| crystal | method | remark | log10 of the forward rate constant in s⁻¹ (200 °C) | log10 of the forward rate constant in s⁻¹ (300 °C) | log10 of the forward rate constant in s⁻¹ (400 °C) | log10 of the backward rate constant in s⁻¹ (300 °C, per site at unit coverages) | log10 of the reaction probability per collision from the gas (300 °C) |
|---|---|---|---|---|---|---|---|
| reaction CoCp(CO)2* → CoCp(CO)* + CO* on Al/Co-terminated CoAl(110) | harmonic transition-state theory on RPBE//rev-vdW-DF2 | the program warned about an electronic state; it probably has a faster way to split | 11.8 | 11.9 | 11.9 | 4.5 | 0.0 |